PtAsCu6 (Fm-3m) | DFT-PBE | density of electronic states g(E) within roughly 0.4 eV on either side of the Fermi level: 0.341 states/eV per atom
NiAs-type nickel bismuthide, V_Ni^{×} center, 32-atom host supercell | DFT (r2SCAN) | density of electronic states g(E) within roughly 0.4 eV on either side of the Fermi level: 0.612 states/eV per atom
PtSeTe (P3m1), neutral Se-on-Te antisite, 27-atom cell | DFT-PBE | density of electronic states g(E) within roughly 0.4 eV on either side of the Fermi level: 0.321 states/eV per atom
rock salt chromium monotelluride, Mn_Cr center, 1 out of 16 | DFT-PBE | density of electronic states g(E) within roughly 0.4 eV on either side of the Fermi level: 0.488 states/eV per atom | spin polarization around the Fermi energy: 70.38 % | total spin magnetic moment of the cell: 64.65 Bohr magnetons | largest on-site spin moment: 4.207 Bohr magnetons
TaNbCN (P6_3mc), V_Nb^{×} center, biaxial ε_∥ = -0.8% on (0001), 32 atoms/cell | SCAN (remark: doubtful: the average over energy may be far from the value at the Fermi level itself, and can even change the other way) | density of electronic states g(E) within roughly 0.4 eV on either side of the Fermi level: 0.258 states/eV per atom
WSi3C4 (P3m1), Al_Si center (site 3 of 6), Al doping level: 5.56% | DFT (r2SCAN) | density of electronic states g(E) within roughly 0.4 eV on either side of the Fermi level: 0.223 states/eV per atom
PbSrNb2O6 (lead strontium niobium oxide) (Cmmm) | r2SCAN+rVV10 | density of electronic states g(E) within roughly 0.4 eV on either side of the Fermi level: 0.303 states/eV per atom
TaNbC2 (R-3m), Mo substituting for Nb, 1 in 7 | DFT-PBE | density of electronic states g(E) within roughly 0.4 eV on either side of the Fermi level: 0.339 states/eV per atom